- NaCl-type SrSe: r2SCAN and r2SCAN+rVV10 electronic permittivity 4.72, ionic permittivity 5.45, refractive index 2.17, birefringence 0.000, reflectance below the gap 0.136, electronic polarisability 8.03 Å³ per formula unit [measured: electronic permittivity = 4.24, refractive index = 2.22 (at 589 nm)]